Computed values

Within r2SCAN ΔSCF on r2SCAN+rVV10 geometries, an In atom (bonded to 3 C, and to N of the surface) of intact adsorbed InMe3 on β-Si$_3$N$_4$(0001) surface with 6.0 NH$_2$ and 6.0 NH groups per nm² (at a coverage of 0.67/nm²) (remark: not checked against measurements) is found to have an In 3d5/2 binding energy shift relative to In bonded to 3 C in gas-phase trimethylindium of -2.84 eV, an initial-state part of the In 3d5/2 shift (relative to In bonded to 3 C in gaseous InMe3) of -1.72 eV and a final-state (screening) part of the In 3d5/2 shift (relative to In bonded to 3 C in gaseous InMe3) of -1.12 eV.
Within r²SCAN, Sb on Si's site next to interstitial N in diamond cubic Si (space group Fd-3m) (charge +2, Cs symmetry, atom: the defect's N, with 3 Si as neighbours) is found to have an on-site force constant along the stiffest axis (all other atoms fixed) of 30.3 eV/Å², a self-force constant along the middle principal axis with the rest of the lattice frozen of 28.6 eV/Å² and an on-site IFC (softest axis, other atoms fixed) of 3.55 eV/Å².
gaseous ScI⁻ (doublet, anion of: scandium monoiodide) was studied in ωB97X-D3(BJ), where its d(Sc–I) equals 2.800 angstrom.
Within PBEsol ΔSCF on r2SCAN+rVV10 geometries, a C atom (bonded to 3 H and In; one of 3 alike) of intact adsorbed InMe3 on (101) surface of α-cristobalite SiO$_2$ bearing 2.4 trimethylsiloxy and 2.4 OH groups per square nanometer (at a coverage of 0.61/nm²) (remark: not checked against measurements; one of several forms of this termination) is found to have a chemical shift ΔE$_b$ of the C 1s core level relative to C with 3 H and one In as bonded neighbours in an isolated In(CH3)3 molecule of -1.49 eV.
Within r2SCAN+rVV10, a 3-atom Bi cluster on bare NiSi(010), in the setting Pnma, whose b is the shortest axis (minimum-energy geometry found, adsorbate–surface reaction allowed) (remark: may include a change of the surface itself; it reacts with the surface, and a lower structure may well be missing; the thin slab distorts; the surface is metastable, as it has a lower form) is found to have a shortest Bi-Bi distance in the cluster of 3.04 angstrom, a nearest-neighbour distance to surface Ni of 2.64 angstrom, a cluster net charge from Bader analysis of 0.46 e, a Σm_Hirshfeld over the cluster atoms (spin only) of 0.0 Bohr magnetons and an adhesion energy relative to the free cluster frozen in its supported geometry (positive = bound) of 7.97 eV.
the conversion of Ta(NH$_2$)F$_3$* + H* to Ta(NH$_2$)F$_2$* + HF* on the N termination of ε-TaN(10$\bar{1}$1) was studied in r2SCAN+rVV10//rev-vdW-DF2 (remark: the same calculation in rev-vdW-DF2 missed its lab check; freeing the products takes more than this barrier; a reactant or product has no intact minimum), where its ΔE‡ from the separately adsorbed reactants equals 2.99 eV.
the reaction Ru(PhEt)(chd)* → Ru(cyclo[C(CHCH3)CHCHCHCHCH])(chd)* + H* on Ru(10-11) (PhEt: ethylbenzene, chd: 1,3-cyclohexadiene) was studied in RPBE//rev-vdW-DF2, where its activation energy from the adsorbed reactant equals 0.86 eV and its saddle-point energy with respect to the gaseous reactant equals 0.81 eV.
An O atom (bonded to 3 In and 1 Zn; 3.61 Å from the defect) at interstitial H (charge -1; as a hydroxyl; nearest metals Zn at 2.4 Å, Ga at 2.5 Å, In at 2.5 Å, In at 2.8 Å and Ga at 3.2 Å) in amorphous InGaZnO4 of low density (5.53 g/cm³) was studied in r²SCAN (remark: not checked against measurements; a learned potential made the glass; metals trap two of the electrons, and in HSE06 such forms are almost never as stable as charge +1; includes a lasting rearrangement of the glass; without the cell's charged background, about 0.2 eV higher per unit of positive charge; with the core hole its sign may differ), where its initial-state O 1s binding energy relative to the average for oxygen in the defect-free film equals -0.07 eV and its initial-state oxygen 1s core-electron binding energy minus that of the same atom without the defect equals -0.04 eV.